the La-Ag-Al compound La3Ag3Al2 (space group #11) was studied in r²SCAN (remark: the magnetic order is undecided), where its maximum atomic magnetic moment μ_max equals 0.22 μ_B, its absolute spin polarisation at the Fermi level equals 11 % and its energy by which FM order is favored over the best competing order equals -1 meV per magnetic atom. Within r2SCAN+U, Ni2MnF6 (space group P42/mnm) is found to have a maximum altermagnetic splitting ΔE_max of 0.15 eV, a mean altermagnetic band splitting of 0.056 eV and an E(lowest non-altermagnetic order) − E(lowest altermagnetic order) of 4.8 meV per magnetic atom. ordered ScSb0.5As0.5 (space group #194) was studied in r²SCAN, where its magnetic moment per atom equals 0.00 μB/atom. Within r2SCAN+rVV10, ScHfMnCo3 (space group R3m) is found to have a formation energy of -0.28 eV/atom.